Compound & Symmetry & Method & Result \\
\hline
Na$_{8}$As$_{2}$Te & Immm, orthorhombic & r²SCAN+rVV10 shifted to the HSE06 gap & refractive index at 589 nm (along a) 2.84; refractive index at 589 nm (along b) 3.00; refractive index at 589 nm (along c) 2.96 \\
RbLuNiS$_{3}$ & P2$_{1}$/m, monoclinic & r²SCAN+rVV10 shifted to the HSE06 gap & refractive index at 589 nm (at 30° from a) 2.17; refractive index at 589 nm (at 50° from c) 3.03; refractive index at 589 nm (nearly perpendicular to the ac plane) 6.04 \\
SrLaCuTe2S & Cmcm & r²SCAN+rVV10 shifted to the HSE06 gap & refractive index at 589 nm (along a) 3.21; refractive index at 589 nm (along b) 3.37; refractive index at 589 nm (along c) 3.13 \\
Pt(HF$_{2}$)F$_{4}$ & C2/m, monoclinic & r²SCAN+rVV10 shifted to the HSE06 gap & refractive index at 589 nm (at 23° from c) 1.91; refractive index at 589 nm (at 50° from a) 2.61; refractive index at 589 nm (along b) 2.85 \\
AgHgF$_{4}$ & I4/mcm, tetragonal & r²SCAN shifted to the HSE06 gap & refractive index at 589 nm (across c) 1.84; refractive index at 589 nm (along c) 1.99 \\
SrSnF$_{4}$ & P4/nmm, tetragonal & r²SCAN+rVV10 shifted to the HSE06 gap & refractive index at 589 nm (across c) 1.85; refractive index at 589 nm (along c) 1.74 \\
RbAuI$_{6}$ & P$\bar{1}$, triclinic & r²SCAN+rVV10 shifted to the HSE06 gap & refractive index at 589 nm (at 10° from b) 3.14; refractive index at 589 nm (at 36° from c) 4.11; refractive index at 589 nm (at 51° from a) 3.86 \\
3R-niobium disulphide & R3m, rhombohedral & r²SCAN+rVV10 shifted to the HSE06 gap & refractive index at 589 nm (across c) 3.07; refractive index at 589 nm (along c) 2.54 \\
Sr2YbAsCl3 & P4/mmm & r²SCAN+rVV10 shifted to the HSE06 gap & refractive index at 589 nm (across c) 2.49; refractive index at 589 nm (along c) 3.19 \\
Na$_{4}$ZrMo$_{4}$O$_{16}$ & I4$_{1}$/a, tetragonal & r²SCAN shifted to the HSE06 gap & refractive index at 589 nm (across c) 2.00; refractive index at 589 nm (along c) 1.98 \\
RaCeO$_{3}$ & Imma, orthorhombic & r²SCAN shifted to the HSE06 gap & refractive index at 589 nm (along a) 2.12; refractive index at 589 nm (along b) 2.13; refractive index at 589 nm (along c) 2.14 \\
Li$_{5}$GaGe$_{2}$O$_{8}$ & P2$_{1}$, monoclinic & r²SCAN shifted to the HSE06 gap & refractive index at 589 nm (at 23° from c) 1.68; refractive index at 589 nm (along b) 1.69; refractive index at 589 nm (at 23° from a) 1.70 \\